LAK on r²SCAN geometries run on amorphous In-Zn oxide (In:Zn = 1:3), metal with a share of the trapped electrons at an O vacancy (charge 0) (remark: such values missed their lab check; a learned potential made the glass; some sites may ionize in a larger cell; some sites aren't minima in HSE06; some sites include a lasting rearrangement of the glass) finished: size of the quadrupole coupling C_Q of ⁶⁷Zn (mean over 16 sites where that is Zn) = 23.7 MHz, size of the quadrupole coupling C_Q of ⁶⁷Zn (lowest of 16 sites where that is Zn) = 9.3 MHz, size of the quadrupole coupling C_Q of ⁶⁷Zn (highest of 16 sites where that is Zn) = 45.9 MHz, scatter (1σ) of the size of the quadrupole coupling C_Q of ⁶⁷Zn (over 16 sites where that is Zn) = 13.3 MHz
HSE06 on r²SCAN geometries run on amorphous In-Zn oxide (In:Zn = 2:1), metal atom (of those within 4 Å) whose 1s level changes most at interstitial H (charge +1) (remark: such values missed their lab check; a learned potential made the glass; some sites aren't minima in HSE06; some sites include a lasting rearrangement of the glass) finished: size of the quadrupole coupling C_Q of ⁶⁷Zn (mean over 14 sites where that is Zn) = 26.7 MHz, size of the quadrupole coupling C_Q of ⁶⁷Zn (lowest of 14 sites where that is Zn) = 12.0 MHz, size of the quadrupole coupling C_Q of ⁶⁷Zn (highest of 14 sites where that is Zn) = 50.3 MHz, scatter (1σ) of the size of the quadrupole coupling C_Q of ⁶⁷Zn (over 14 sites where that is Zn) = 10.5 MHz, size of the quadrupole coupling C_Q of ⁶⁷Zn (mean over the 9 sites where it's bonded to 4 O) = 26.9 MHz, size of the quadrupole coupling C_Q of ⁶⁷Zn (mean over the 4 sites where it's bonded to 5 O) = 20.5 MHz